Within r2SCAN+rVV10, the etch step Cl2(g) → Cl (on a further Ge) + Cl (on a further Ge), with the surface's Ge-Ge and Ge-Ge parted, and Ge-H formed (the first reaction of Cl2 near the Ge-Ge back bond of (*Ge)GeCl3; once the site has reacted with 2 HCl) on Ge(111) with a monolayer of H (one on each outermost Ge atom) (1.25 nm² cell) is found to have a TS bond distance of the Cl–Cl bond cleaved in the reaction of 2.62 Å.